Calculated properties

We ran r²SCAN on the (110) surface of Sc5Ag4Zn (P4/mmm) (ending in Sc5Ag4Zn over Sc5Ag4Zn) and found that its γ_surf is 1.29 J/m^2. When the triclinic MnSnF4(1-11) surface (No. 2) (top layer F, then F and F) is calculated with r2SCAN+U, the γ_surf is 0.31 J/m^2.